Calculated properties

As measured, Be12Ti (I4/mmm) has a bulk modulus of 136 GPa (ceramic, ultrasonic velocity). At the revPBE+D3 level, tetragonal Be12Ti shows a K0 of 145 GPa.